First-principles data

| Crystal | Space group | Case | Functional | Remark | Result |
|---|---|---|---|---|---|
| 2H-MoS₂ | #194 | defect pair of a missing S atom and a Ta atom occupying a Mo lattice site (v_{S}–Ta_{Mo}), 2H polytype, experimental lattice constants, charge state -1 | DFT (r2SCAN) | the vacancy's electrons may be shared out unevenly | Bader charge of S (mean over 2 atoms 4.0 Å from the defect's centre) -0.66 e; Bader charge of Mo (mean over 2 atoms 4.1 Å from the defect's centre) 1.22 e |
| bare Mo(110) | - | S atom (bonded to C, and to 2 Mo of the surface) of intact adsorbed COS, coverage 0.89 per nm² | r2SCAN on r2SCAN+rVV10 geometries | partly dissociated, with a bond stretched by over 18%; at best metastable, as a reacted form is lower | Bader charge of S (ground state) -0.45 e; Bader charge of S (with the core hole, counting its charge) -0.39 e; adsorbate's gain of Bader electrons with the core hole (which overstates the charge transfer) 0.82 |
| bare NiSi(010), in the setting Pnma, whose b is the shortest axis | - | S atom (bonded to 2 O, and to Ni of the surface) of intact adsorbed SO2, coverage 0.89 per nm² | r2SCAN on r2SCAN+rVV10 geometries | the thin slab distorts; the surface is metastable, as it has a lower form | Bader charge of S (ground state) 1.25 e; Bader charge of S (with the core hole, counting its charge) 0.82 e; adsorbate's gain of Bader electrons with the core hole (which overstates the charge transfer) 0.82 |
| tetragonal Al₃Nb | #139 | sulfur trapped by the niobium vacancy, S in 8-fold Al coordination | DFT (r2SCAN) | - | Bader charge of S -2.10 e; Bader volume of S 23.3 Å³ |
| (SH + H)/Ge(100)-(2×1) (one pair per dimer, all SH on one side of the row) | - | surface S atom (bonded to Ge, and to Mo of the adsorbate; 0.1 Å above the adsorbate-free surface's top heavy atom) beside the adsorbed product of the step S-H* + MoO2Cl2 → S-MoO2Cl* + HCl, adsorbed at a surface density of 0.78 × 10¹⁴ per cm² | r2SCAN on r2SCAN+rVV10 geometries | the product may have lower forms | Bader charge of S (ground state) -0.66 e |